InGa2TeSe2 (No. 156), neutral Ga monovacancy (next to 1 In and 3 Te), 48-atom simulation cell, with respect to the elemental phases | r2SCAN+D4 (remark: doubtful: it includes the strain energy of another functional's geometry) | formation energy: 2.25 eV